Calculations on C17H23NO4 [P1, #1] with r2SCAN+rVV10 yield a bulk modulus of 15 GPa.
Calculations on Ca2Mg3Ga [Cm, #8] with r2SCAN meta-GGA yield a resistivity times mean free path along worst axis of 34.6 ×10⁻¹⁶ Ω m².
With r2SCAN meta-GGA, we obtain for RbMgVO4 [F-43m, #216] a mean Bader charge (Rb) of 0.91 e, a mean Bader charge (Mg) of 1.75 e, a mean Bader charge (V) of 2.30 e and a mean Bader charge (O) of -1.24 e.
Calculations on Na2NpHfN4 [P2/m] with r2SCAN meta-GGA yield an electron density of states mass of 9.4 m_e, an effective density of conduction states at 300 K of 7.2e+20 per cm³, a distance to the next conduction band of its spin of 0.00 eV, a hole mass of 2.4 m_e, a hole density of states mass of 3.5 m_e and an effective density of valence states at 300 K of 1.7e+20 per cm³.
With r2SCAN+rVV10, we obtain for YAgTeSe [P2_1, #4] an elastic constant (C11) of 73.8 GPa, an elastic constant (C12) of 42.2 GPa, an elastic constant (C13) of 42.5 GPa, an elastic constant (C22) of 84.1 GPa, an elastic constant (C23) of 40.9 GPa and an elastic constant (C33) of 79.8 GPa.
With r2SCAN meta-GGA, we obtain for Ca2YZn4Ge4 [Immm, #71] an electrons per atom (filled shells, Ge 4p) of 3.9 and a band centre from the Fermi level (filled shells, Ge 4p) of -3.09 eV.
Calculations on SrMg2Ir2 [I4/mmm, #139] with r2SCAN meta-GGA yield a colour CIELAB (L*) of 79, a colour CIELAB (a*) of -1, a colour CIELAB (b*) of -1 and a colour CIELAB (C*) of 1.
With r2SCAN+rVV10, we obtain for NaTl2U3Se8 [R3m] a nearest neighbours (U–Se) of 2.78 Å, a nearest neighbours (Na–Se) of 2.92 Å and a nearest neighbours (Tl–Se) of 3.00 Å.